Simulation summary

Crystal	System	Method	Remark	Result
gaseous Ir(PF3)	name: (trifluorophosphine)iridium	ωB97M-V without VV10//ωB97X-D3(BJ)	-	molecular dipole moment 2.86 D
an isolated pair of neutral C and Cu atoms	lowest electronic state found, positive if the Cu end is positive	scalar-relativistic r2SCAN	-	permanent dipole moment (PDM) at R = 0.125 Å -0.80 D; permanent dipole moment (PDM) at R = 0.15 Å -0.40 D; permanent dipole moment (PDM) at R = 0.2 Å -0.22 D; permanent dipole moment (PDM) at R = 0.25 Å -0.47 D; permanent dipole moment (PDM) at R = 0.3 Å -0.85 D; permanent dipole moment (PDM) at R = 0.35 Å -1.27 D
gaseous Sc(CH3O)Cl2	-	ωB97X-D3(BJ)	-	molecular dipole moment 3.62 D
gaseous Al(C2H6Se)Cl3 (C2H6Se has SMILES C[Se]C)	from the crystal with space group Pbcm, 4 formula units per primitive cell	rev-vdW-DF2	-	molecular dipole moment 6.31 D; lowest harmonic vibrational frequency 36 cm⁻¹; average Al–Cl bond length 2.123 Å; average Al–Se bond length 2.533 Å
gaseous AuMe3(py)	py: pyridine	PBE0-D3(BJ)	-	dipole moment μ 6.01 D; HOMO energy level -5.96 eV; theoretical E_gap (HOMO-LUMO) 4.12 eV; zero-point vibrational energy (ZPVE) 526.8 kJ mol⁻¹; molar entropy under standard conditions of pressure, 298 K 472 J/(mol K); harmonic wavenumber of the strongest infrared band 3013 cm⁻¹
free pair of neutral beryllium and mercury atoms	lowest electronic state found, positive if the Hg end is positive	scalar-relativistic r2SCAN	-	permanent dipole moment (PDM) at R = 0.15 Å -0.36 D; permanent dipole moment (PDM) at R = 0.2 Å -0.51 D; permanent dipole moment (PDM) at R = 0.25 Å -0.78 D; permanent dipole moment (PDM) at R = 0.3 Å -1.08 D; permanent dipole moment (PDM) at R = 0.35 Å -1.17 D; permanent dipole moment (PDM) at R = 0.4 Å -1.08 D
free pair of neutral rubidium and iodine atoms	lowest electronic state found, positive if the I end is positive	scalar-relativistic r2SCAN	-	permanent dipole moment (PDM) at R = 2.2 Å -6.25 D; permanent dipole moment (PDM) at R = 2.4 Å -7.40 D; permanent dipole moment (PDM) at R = 2.6 Å -8.43 D
gaseous Fe(guan)2	guan: N,N'-diisopropyl-2-dimethylamidoguanidinato	PBE0-D3(BJ)	-	dipole moment μ 0.17 D; HOMO energy level -4.84 eV; theoretical E_gap (HOMO-LUMO) 4.59 eV; zero-point vibrational energy (ZPVE) 1520.7 kJ mol⁻¹; molar entropy under standard conditions of pressure, 298 K 845 J/(mol K); harmonic wavenumber of the strongest infrared band 1577 cm⁻¹
gaseous triplet RuH(tmm)I(CO)2	tmm: trimethylenemethane	ωB97X-D3(BJ)	a species has a lower, rearranged form; a species is a high-lying triplet, not what would really form	molecular dipole moment 4.92 D
free pair of neutral phosphorus and bismuth atoms	lowest electronic state found, positive if the Bi end is positive	scalar-relativistic r2SCAN	-	permanent dipole moment (PDM) at R = 1.3 Å 0.79 D; permanent dipole moment (PDM) at R = 1.4 Å 0.63 D; permanent dipole moment (PDM) at R = 1.5 Å 0.63 D; permanent dipole moment (PDM) at R = 1.6 Å 0.77 D; permanent dipole moment (PDM) at R = 1.8 Å 1.20 D; permanent dipole moment (PDM) at R = 2 Å 1.62 D
gaseous Sn(iPr)	name: isopropyltin	ωB97M-V without VV10//ωB97X-D3(BJ)	-	molecular dipole moment 0.62 D
gaseous Sc(dmae)3	dmae: 2-dimethylaminoethoxo	PBE0-D3(BJ)	-	dipole moment μ 2.76 D; HOMO energy level -6.31 eV; theoretical E_gap (HOMO-LUMO) 6.02 eV; zero-point vibrational energy (ZPVE) 1142.7 kJ mol⁻¹; molar entropy under standard conditions of pressure, 298 K 651 J/(mol K); harmonic wavenumber of the strongest infrared band 1171 cm⁻¹
gaseous BH(CO)	name: carbonylhydridoboron	ωB97M-V without VV10//ωB97X-D3(BJ)	-	molecular dipole moment 1.47 D
gaseous Zr(OMe)3(OSiMe3)	-	PBE0-D3(BJ)	-	dipole moment μ 0.81 D; HOMO energy level -7.63 eV; theoretical E_gap (HOMO-LUMO) 7.28 eV; zero-point vibrational energy (ZPVE) 627.0 kJ mol⁻¹; molar entropy under standard conditions of pressure, 298 K 649 J/(mol K); harmonic wavenumber of the strongest infrared band 1213 cm⁻¹
gaseous SbMe2(NMe2)	-	PBE0-D3(BJ)	-	dipole moment μ 0.79 D; HOMO energy level -6.00 eV; theoretical E_gap (HOMO-LUMO) 5.72 eV; zero-point vibrational energy (ZPVE) 403.8 kJ mol⁻¹; molar entropy under standard conditions of pressure, 298 K 421 J/(mol K); harmonic wavenumber of the strongest infrared band 2947 cm⁻¹
an isolated pair of neutral Sn and Ir atoms	lowest electronic state found, positive if the Ir end is positive	scalar-relativistic r2SCAN	-	permanent dipole moment (PDM) at R = 0.4 Å 1.94 D; permanent dipole moment (PDM) at R = 0.45 Å 1.26 D; permanent dipole moment (PDM) at R = 0.5 Å -1.46 D; permanent dipole moment (PDM) at R = 0.6 Å 0.43 D; permanent dipole moment (PDM) at R = 0.7 Å -2.20 D; permanent dipole moment (PDM) at R = 0.8 Å -1.76 D